Calculations on Hf4Fe4Ge3Si4 (I4/mmm) (double counting: fixed, kelvin: 600) with PBEsol+DMFT at 600 K with a fixed double counting yield a relative DMFT spectral weight of the magnetic ions at the poorer gap edge (taken as 0 for no gap or a gap set by a wide band) of 0.00 %.
Calculations on TaN2 (C2/m) with PET-MAD, harmonic, on a structure that the potential relaxed and DFT didn't yield a wavenumber of the lowest-lying q = 0 optical phonon computed with an ML potential (negative for an unstable mode) of -86 1/cm, a ML-potential frequency of the top Gamma-point phonon excluding the LO shift of 2391 1/cm, a lowest vibrational wavenumber among modes that double the unit cell (machine-learned force field, negative when imaginary) of -111 1/cm, a most negative phonon frequency (MLIP, 0 if no imaginary modes) of -111 1/cm and a maximum phonon frequency (machine-learning potential) of 2391 1/cm.
Calculations on Ni2Cr2Se5 (C2/m) with r²SCAN+rVV10 yield a calculated Eg^dir of 0.43 eV.
With r²SCAN+rVV10, we obtain for FeHfZrS5 (P4/nmm) a V/N of 19 A^3/atom.
With r2SCAN, we obtain for LuSbO4 (P21/c) (no spin) a formation enthalpy of -2.6 eV atom⁻¹.
Calculations on a (11-26) slab of LiMgH3 (R3c) with r2SCAN yield a surface formation energy of 0.7 J/m2.
With r²SCAN+U+rVV10, we obtain for Bi2FePdO6 (Pc) a maximum atomic magnetic moment μ_max of 3.84 μ_B, a net magnetization of 0.00 T and a ferromagnetic stabilization energy relative to the lowest competing magnetic order of -62.6 meV per magnetic atom.
Calculations on MgInAsTe (Pmn21) with r²SCAN+rVV10 yield a modulus of rigidity of 19 GPa and a Young's modulus of elasticity of 50 GPa.
Calculations on CaSi2Sb (P-1) with r2SCAN yield a net spin moment of 0.0 μB per atom.
With r2SCAN, we obtain for InZrTaN4 (P41) a formation enthalpy of -1.1 eV atom⁻¹.
With r2SCAN, we obtain for BaSrGa2Se5 (C2/c) a density ρ of 4.37 g/cm³, a formation energy with respect to competing phases of 239 meV/atom and an atomisation energy per atom of 3.75 eV atom⁻¹.
With r2SCAN, we obtain for GaHfN2 (Pm) a net spin moment of 0.0 μB per atom.